DFT results

At the r²SCAN+rVV10 level, the (0 1 0) orthorhombic Cd3Se2S surface (Cmc21) shows a surface formation energy of 0.46 J m-2.